Simulation summary

1. Al5GaP5N [Cm, monoclinic]: PET-OMat-S (machine-learned potential) Voigt–Reuss–Hill shear modulus 50.20 GPa, E_Hill 126.3 GPa
2. Cu2NiAl [Fm-3m], at 6 GPa: SevenNet-l3i5 (machine-learned potential) (remark: without LO-TO splitting) maximum zone-center phonon frequency (no LO-TO splitting) 320 1/cm
3. Mg4SSe3 [Pm, monoclinic], -3.6% [001] uniaxial strain, lateral dimensions fixed: HSE06@PBE calculated direct band gap 3.811 eV
4. AlGa2BN4 [Cm, monoclinic], at 1.5 GPa: rVV10 cell parameter a 13.94 Å, cell parameter along the b axis 2.962 Å, unit-cell parameter c 5.252 Å, volumetric mass density 3.854 g/cm^3, average nearest-neighbor distance ⟨dNN⟩ 1.687 Å, shortest N–neighbor distance in the first coordination shell 1.436 Å